First-principles data

r2SCAN run on MoO3 (Pc), (10-1) surface, ending in half a plane of O over 2 O and Mo2O, from the bulk band edges finished: EA = 6.5 eV [measured: MoO3 (Pnma): electron affinity 6.4 eV]
HSE06 run on Zn2Ge2AsP3 (C2), (001) surface, ending in half a plane of As over Zn, from the bulk band edges finished: ionisation energy = 4.9 eV
r2SCAN with HSE06 band edges run on PbFCl-type neodymium oxychloride, Nd interstitial (Ndᵢ) finished: ZPL position for hole capture by a center of charge +2 = 3.60 eV, Franck–Condon shift for hole capture at charge +2 = 0.80 eV, ⟨ħω⟩ (h⁺ capture, initial q = +2) = 42 meV, lower limit on the Huang–Rhys factor for hole capture by a center of charge +2 = 19.1, classical barrier height Eb for nonradiative h⁺ capture at q = +2 = 2.46 eV, luminescence peak if a centre of charge +2 captures a hole radiatively = 2.80 eV
r2SCAN run on YAuIn (P-62m), (11-21) surface, ending in 2 Au over 2 Y finished: work function φ = 3.6 eV
HSE06 run on Cu₂HgSeSiTe₃ (Cm, #8), (111̄) facet, outermost layer a half layer of Hg, subsurface Se, from the bulk band edges finished: ionisation energy = 5.0 eV
r2SCAN+rVV10 run on Ba₃I₂S₄ (C2/c, #15), (110) facet, outermost layer I, subsurface S finished: filled surface-state level above Ev = 0.62 eV, lowest empty surface level below the bottom of the conduction band = 0.27 eV, scalar surface stress ½ Tr f (positive if tensile) = 0.3 N/m
HSE06 run on PtS2O6F2 (P-3) finished: calculated monolayer band gap = 3.39 eV
r2SCAN run on filled Re3B-type NPV₃ finished: calculated VBM–CBM gap = 0.0 eV [measured: band gap 0 eV (filled Re3B type, a metal, no gap)]
r2SCAN with HSE06 band edges run on AgAuBa₄O₆ (Cmcm, #63), Au antisite on the Ba site (AuBa), at (0.15, 0.93, 0.25), Wyckoff 8g, synthesis conditions most conducive to this defect (remark: further charges may be stable) finished: charge-state +1 formation energy (EF at the VB maximum) = 2.34 eV, charge-state 0 formation energy (EF at the VB maximum) = 2.66 eV, charge-state -1 formation energy (EF at the VB maximum) = 3.46 eV, charge-state -2 formation energy (EF at the VB maximum) = 5.97 eV, charge-state -3 formation energy (EF at the VB maximum) = 8.44 eV
r2SCAN run on monoclinic hafnia (P2₁/c, #14), Y-Sr pair (YHf–SrHf) (remark: the host may rearrange around Sr_Hf–Y_Hf(-1); the host may rearrange around Sr_Hf(0)) finished: pair binding energy (Sr_Hf⁰ + Y_Hf⁻¹ ⇌ (Sr_Hf-Y_Hf)⁻¹, positive = bound) = 0.43 eV
r2SCAN+rVV10 run on BiCO₃ (R3̄m, #166) finished: monolayer EA = 2.77 eV, overall nucleus-to-nucleus thickness of the 2D sheet = 3.08 Å, monolayer strain on release from the crystal = -0.4 %, stacking period per layer in the parent crystal = 6.02 Å, min. interlayer contact length = 3.06 Å
r2SCAN with HSE06 band edges run on Ca3TeO6 (P21/c), interstitial H finished: ZPL position for hole capture by a center of charge -1 = 3.78 eV, Franck–Condon shift for hole capture at charge -1 = 1.28 eV, ⟨ħω⟩ (h⁺ capture, initial q = -1) = 68 meV, lower limit on the Huang–Rhys factor for hole capture by a center of charge -1 = 19.0, classical barrier height Eb for nonradiative h⁺ capture at q = -1 = 1.22 eV, luminescence peak if a centre of charge -1 captures a hole radiatively = 2.50 eV
r2SCAN+U+rVV10 run on Cl₇KMo₂O₂ (C2/c, #15), (110) facet, outermost layer O (out of OCl), subsurface Cl (out of OCl) and Mo finished: outward displacement of the outermost O atoms relative to the slab centre = 0.03 Å
r2SCAN run on B₃Mo₂ (Cmcm, #63), (010) facet, outermost layer Mo, subsurface B finished: outward displacement of the outermost Mo atoms relative to the slab centre = -0.10 Å
HSE06 run on tetragonal calcium titanium oxide perovskite, (100) facet, outermost layer O, subsurface CaTiO, from the bulk band edges finished: EA = 3.4 eV
HSE06 run on La₃NbO₇ (C222₁, #20), (110) facet, outermost layer O, subsurface 2 O, from the bulk band edges finished: ionisation energy = 6.5 eV
HSE06 run on CH₃NH₃AsO₂·H₂O (P2₁, #4), (100) facet, outermost layer a half layer of H, subsurface a half layer of H, C (out of CN), N (out of CN), a half layer of H, a half layer of H and O, from the bulk band edges finished: ionisation energy = 4.6 eV
r2SCAN with HSE06 band edges run on AgZn2GaSe4 (Pm), Se vacancy, site 1a at 0.14 0 0.34, in the growth that favours it most (remark: further charges may be stable) finished: defect formation enthalpy with the Fermi energy at midgap = 1.89 eV
HSE06 run on GaN (gallium(III) nitride), Zn-F pair (ZnGa–FN) finished: pair binding energy (F_N⁺² + Zn_Ga⁻¹ ⇌ (F_N-Zn_Ga)⁺¹, positive = bound) = 1.54 eV, pair binding energy (F_N⁰ + Zn_Ga⁻¹ ⇌ (F_N-Zn_Ga)⁻¹, positive = bound) = 0.60 eV
r2SCAN run on Cd3ZnS4 (P-43m), neutral Zn vacancy, Zn-rich finished: total magnetic moment change ΔM = 0.0 Bohr magnetons
HSE06 run on BaZrO3 (I4/mcm), Dy on Ba's site (remark: further charges may be stable; 4f levels left out) finished: donor level (+1/0) above Ev = 4.70 eV, donor level (+1/0) below Ec = 0.00 eV
HSE06 run on Ag₂S₂Sr (P3̄m1, #164), (101̄1) facet, outermost layer Ag, subsurface S, from the bulk band edges finished: ionisation energy = 5.1 eV
r2SCAN run on Cu (Fm-3m), Nb migration by the vacancy mechanism, fcc, on Cu's site, paired with a vacancy of Cu finished: migration barrier for 3D diffusion = 0.72 eV, maximum E_saddle among steps that move the dopant = 0.60 eV, diffusion activation energy = 1.80 eV, monovacancy formation energy = 1.18 eV, solute–vacancy pair binding energy (negative = repulsive) = 0.10 eV [measured: Cu (phase not stated): activation energy of diffusion 251.2 kJ/mol (for Nb, 1080 to 1179 K, radiotracer)]
r2SCAN with HSE06 band edges run on Au₂BaO₈Sr₄ (I4/mmm, #139), vacant Sr site (VSr), growth conditions giving the lowest defect formation energy (remark: further charges may be stable) finished: charge-state -1 formation energy (EF at the VB maximum) = 3.80 eV, charge-state -2 formation energy (EF at the VB maximum) = 4.75 eV